Calculated properties

At the r2SCAN+U level, orthorhombic KVO(AsO4) [Pna21] shows a valence-band effective DOS at 300 K of 3.8e+20 cm^-3, a ΔE to next VB (same spin) of 0.00 eV and a separation of the valence-band edges of the two spin channels of 1.53 eV.
According to r²SCAN, orthorhombic La2Pd4Sn3 [Cmce] has an ε2 at 3 eV excluding the intraband (Drude) term of 10 and an ε2 at 5 eV excluding the intraband (Drude) term of 9.0.
At the r2SCAN+rVV10 level, cubic Ce3Pd3Bi4 [I-43d] shows a total magnetic moment per atom of 0.1 μB per atom.
According to r2SCAN+rVV10, trigonal Cs2LiIrCl6 [P-3m1] has an average Bader volume of Cs of 35.8 Å^3, an average Bader volume of Li of 3.4 Å^3, an average Bader volume of Ir of 14.8 Å^3 and an average Bader volume of Cl of 28.5 Å^3.
According to r²SCAN, hexagonal CaNi3Zn2 [P6/mmm] has a G-modulus of 59.1 GPa, a tensile modulus of 151 GPa, a Poisson's ratio (μ) of 0.28, a volumetric mass density of 6.60 g/cm^3, an incompressibility K of 113 GPa and an A^U of 0.08.
At the r2SCAN+U level, trigonal KFePdF6 [P312] shows an average Bader charge of K of 0.92 e, an average Bader charge of Fe of 2.13 e, an average Bader charge of Pd of 1.32 e and an average Bader charge of F of -0.73 e.
According to r²SCAN, tetragonal CaRh2Al2 [P4/nmm] has a heat of formation of -0.8 eV/atom.
According to HSE06, triclinic TbPSe4 [P-1] (remark: 4f levels left out) has a theoretical minimum direct band gap of 2.04 eV.
According to r²SCAN, Hf6Co5 [Immm] has an abs(m_spin) on Hf (SOC) of 0.19 μ_B and a net μ_spin (SOC) of 3.32 μB per formula unit.
According to r²SCAN, orthorhombic Y2IrPtAl4 [Amm2] has a spectral extent of optical hyperbolicity of 0.00 eV and a mean imaginary part of the interband dielectric function from 800 to 2500 nm of 25.
At the r²SCAN level, orthorhombic La3Cu4 [Cmcm] shows a L* (CIELAB colour) of 85, a CIELAB a* of -4, a b* value of 12 and a C* of 13.
At the r²SCAN level, Sc2MgTiO [P4/mmm] shows an optical reflectivity R at 450 nm of 49 %, an optical reflectivity R at 550 nm of 44 %, an optical reflectivity R at 633 nm of 48 % and an optical reflectivity R at 650 nm of 49 %.